First-principles data

Compound; Symmetry; Case; Functional; Remark; a_iso(²⁷Al) [MHz]; ²⁷Al dipolar hyperfine coupling b (A∥ = a_iso + 2b) [MHz]
wurtzite AlN; P63mc; Y_Al–V_N center, charge -2, spin 1/2, about Cs symmetry, nucleus: Al with 3 N at 1.93 to 1.99 Å, 2.84 Å from the atom with the most spin, mean of 2 alike; PBEsol on HSE06 geometries; the isotropic part lacks core polarization; 278; 14.1